SrCa$_2$Ga$_2$ (space group I4/mmm), Ba substitutional on Sr (Ba$_\text{Sr}$), substituted fraction x = 1/5 by SOGGA => density of states within about 0.4 eV of the Fermi level 0.876 states/eV per atom